Simulation summary

Compound  System  Method  Remark  Result
SiH3SiHSiH3 adsorbed on Si-terminated tetragonal WSi2(112) precovered with 14.5 Si per nm²  1.24 nm² cell  rev-vdW-DF2  an adsorbed state may be short-lived; the search may have missed a lower arrangement of the layer  shortest bond from adsorbate Si to surface Si 2.35 angstrom; d<sub>max</sub>(Si-H) within the adsorbate 1.50 angstrom; max. Si-Si bond length (adsorbate) 2.36 angstrom
SiH<sub>2</sub>Cl adsorbed on F-precovered (16.3 nm⁻²) Si-terminated NbSi<sub>2</sub>(10-12)  periodic surface cell of 1.53 square nanometres  rev-vdW-DF2  the surface itself rearranges; the layer rearranges into a higher form than its reference, and a lower one may exist; the layer has a lower arrangement that the search missed; may include a further rebuilding of the surface  shortest bond from adsorbate Si to surface Si 2.40 angstrom; Si–H bond length in the adsorbate 1.49 angstrom; Si–Cl bond length in the adsorbate 2.06 angstrom
SiH<sub>2</sub>I<sub>2</sub> adsorbed at Ni/Si-terminated NiSi(111) with 1.9 nm⁻² of pre-adsorbed dmap  1.54 nm² cell, dmap: 1-dimethylamino-2-propoxide  rev-vdW-DF2  the layer has a lower arrangement that the search missed  shortest bond from adsorbate Si to surface Si 2.38 angstrom; shortest adsorbate-to-substrate Si–Ni bond distance 2.53 angstrom; shortest adsorbate-to-substrate H–Ni bond distance 1.64 angstrom; d<sub>max</sub>(I-Si) within the adsorbate 2.87 angstrom; d<sub>max</sub>(Si-H) within the adsorbate 1.62 angstrom
SiH3 adsorbed on Si-terminated NiSi2(111) precovered with 8.7 Cl per nm²  1.15 nm² cell  rev-vdW-DF2  the surface itself rearranges; the layer rearranges into a higher form than its reference, and a lower one may exist; an adsorbed state may be short-lived  shortest bond from adsorbate Si to surface Si 2.38 angstrom; Si–H bond length in the adsorbate 1.49 angstrom
SiH<sub>2</sub>CH<sub>3</sub>* on Si-terminated C54-TiSi<sub>2</sub>(111) precovered by Br* at 8.8 nm⁻²  periodic surface cell of 1.36 square nanometres  rev-vdW-DF2  the surface itself rearranges; the layer rearranges into a higher form than its reference, and a lower one may exist; an adsorbed state may be short-lived; the layer has a lower arrangement that the search missed; the search may have missed a lower arrangement of the layer; may include a further rebuilding of the surface; the layer is metastable  shortest bond from adsorbate Si to surface Si 2.39 angstrom; C–H bond length in the adsorbate 1.10 angstrom; C–Si bond length in the adsorbate 1.88 angstrom; Si–H bond length in the adsorbate 1.49 angstrom
SiH2I adsorbed on Si-terminated tetragonal MoSi2(112) precovered with 4.0 N(CH3)2 per nm²  1.24 nm² cell  rev-vdW-DF2  -  shortest bond from adsorbate Si to surface Si 2.38 angstrom; d<sub>max</sub>(Si-H) within the adsorbate 1.50 angstrom; Si–I bond length in the adsorbate 2.53 angstrom